Simulation summary

cubic Ti-In compound Ti3In (111) surface [Pm-3m, No. 221], 4.7 Å thick film | PBEsol | workfunction 4.34 eV
orthorhombic La-Rh-Sn compound La2RhSn4 (110) surface [Amm2, No. 38], 4.8 Å thick film | optB88-vdW | workfunction 3.51 eV
tetragonal Ta-Ru-Co compound TaRuCo2 (100) surface [I4/mmm, No. 139], 7.4 Å thick film | HSE06 | workfunction 4.36 eV
tetragonal Hf-Pt-Ga-Bi compound Hf2Pt2GaBi (110) surface [I-42d, No. 122], 6.7 Å thick film | r2SCAN | workfunction 4.18 eV